Crystal; Symmetry; System; Method; Remark; Net spin moment of the cell [μB]; Largest spin moment on one atom [μB]
layered LiCrO2; R-3m; F substituting for O, 1 in 14; DFT (r2SCAN); not the ground state; 22; 3.149
M-type LuTaO4; -; Ta-site Co (Co_Ta), on 1 of 4 sublattice sites; DFT-PBEsol; -; 2; 1.112